La_Zr in the TiN(001)/a-ZrO2/TiN(001) stack with 5.2 excess O per nm², interface 1, 2.7 Å from the electrode's outermost plane, site bonded to 1 N and 6 O, 8.6×10¹³ /cm² / LAK (remark: one site in one model) / Bader electron transfer from the defect to the electrode: -0.37 / q_B(La), the net Bader charge: 2.16 e
Cl_i in the amorphous HfO2 plus amorphous SiO2 stack between TiN(001) electrodes, with an excess O areal density of 1.7 nm⁻², 2.3 Å from the electrode's outer plane at interface 1 (with the amorphous HfO2), 8.6×10¹³ per cm² / DFT-r2SCAN (remark: one site in one model; the defect moves or rebonds away from this site) / Bader electron transfer from the defect to the electrode: -0.49 / nearest-neighbor distance of the Cl atom, to Ti: 2.440 Å / q_B(Cl), the net Bader charge: -0.73 e